r2SCAN+U run on NiZnGeO₄ (space group Pnma, no. 62) (remark: the magnetic order is undecided) finished: largest atomic magnetic moment = 1.70 Bohr magnetons, magnetisation μ0M = 0.31 T, E(lowest non-FM order) − E(FM) = -1 meV per magnetic atom